First-principles data

Calculations on the reaction H2(g) + C2H5* → H* + C2H6(g) (exchange with a surface group; the molecule's H atom bonds to the surface group's C atom, and the rest of the molecule stays on the surface) at a surface Ga atom on GaN(0001) with H background coverage around the reaction site (H on 3 of every 4 surface atoms, including a neighbouring Ga, 1.05 nm² slab cell) with transition-state theory on HSE06-D3(BJ)//r2SCAN+rVV10 (remark: not checked against measurements) yield a base-10 logarithm of the per-site rate (s⁻¹, per free site) of barrier crossing from the gas at 1 Torr and 700 °C of -0.6, a base-10 logarithm of the per-site rate (s⁻¹, per free site) of barrier crossing from the gas at 1 Torr and 900 °C of 0.1 and a base-10 logarithm of the per-site rate (s⁻¹, per free site) of barrier crossing from the gas at 1 Torr and 1100 °C of 0.7.